Computed values

crystal, symmetry, system, functional, formation energy [eV/atom], lab value
SrLaC4, I41/amd, -, r2SCAN meta-GGA, -0.21, -
Sn2Hf3Ga4O16, C2/m, -, r2SCAN meta-GGA, -2.62, -
CmMnCo2Sn2, P-3m1, -, r2SCAN meta-GGA, -0.26, -
DyScSb2, R-3m, -, r²SCAN+rVV10, -1.25, -
Sr3As4, Fdd2, -, r²SCAN+rVV10, -1.16, -
GdMnNiCu3, Amm2, -, r2SCAN meta-GGA, -0.21, -
Ba2TaVO6, I4/mmm, -, r²SCAN+U, -3.23, -
cobalt monogermanide (CoGe), Pnma, no spin, r2SCAN meta-GGA, -0.04, -
HfCsO2F, P4/mmm, -, r²SCAN+rVV10, -3.25, -
LiVO3, R3c, -, DFT (PBEsol), -2.36, -
β-trilithium nitride, P63/mmc, -, r2SCAN meta-GGA, -0.43, Li3N (P6/mmm): formation enthalpy = -0.426 eV/atom (298 K)
Mn3BeSi4, P4/mmm, -, DFT (PBEsol), -0.39, -
Re8Hg3Se16, P-1, -, r²SCAN+rVV10, -0.38, -
RhScSe3, R3c, -, r2SCAN meta-GGA, -1.10, -
carbon bisulfide (CS2), Cmce, -, rev-vdW-DF2, 0.31, -
PtPHSe, Pc, -, r2SCAN meta-GGA, -0.42, -
Sn3Cu3Ba6SbTe16, R3c, -, HSE06 hybrid DFT, -0.95, -
TiNi2Ga2, P-3m1, -, r2SCAN meta-GGA, -0.45, -
Al4AgSrSi2, R-3m, -, r2SCAN meta-GGA, -0.22, -
RuY2B6, Pbam, -, r2SCAN meta-GGA, -0.73, -
BiBa2Te, C2/m, -, r²SCAN+rVV10, -1.46, -
Pd5CuHg3, P63/mcm, -, r2SCAN meta-GGA, -0.13, -
Bi3BaO4TeI, Pmn21, -, r2SCAN meta-GGA, -1.48, -
NiFeSi4, I41/amd, -, r2SCAN meta-GGA, -0.29, -
Tc15CrZr4MgSc3, P3m1, -, r2SCAN meta-GGA, -0.28, -
AgNaI2, R-3m, -, r2SCAN meta-GGA, -0.86, -
nitrosyl hexafluorophosphate ((NO)(PF6)), R3, -, r²SCAN+rVV10, -2.14, -
Cu2BeBS4, I-42m, -, r2SCAN meta-GGA, -0.58, -
CuCs2P, Cmcm, -, r2SCAN meta-GGA, -0.40, -
SnCu2S2Cl2, R-3m, -, r2SCAN meta-GGA, -0.59, -
Mo3ZnO7, R3, -, r²SCANh, -1.95, -
RhTe2, Pnma, -, DFT (PBEsol), -0.42, -